## NbIrZn in P-62m, hexagonal, Li_Zn, 1 in 9
LDA results
remark: doubtful: it includes the strain energy of another functional's geometry
substitution energy: 0.65 eV

## Mo2VReTe8 in Imm2, orthorhombic
r²SCAN results
calculated largest Eg near the Fermi energy: 0.551 eV
calculated electronic gap between occupied and empty levels: 0.551 eV

## ScPtPdZn in I-4m2, tetragonal
PET-OMAD-S (machine-learned potential) results
formation enthalpy: -0.91 eV atom⁻¹

## Ba4SSe3 in R-3m, neutral Se vacancy (site 2 of 2), 32-atom cell
r2SCAN+rVV10 results
remark: doubtful: the moment doesn't fit the electron count, so bands are partly filled on this k-mesh
net spin magnetisation per cell: 0.906 μB
largest single-site spin moment (m_max): 0.022 μB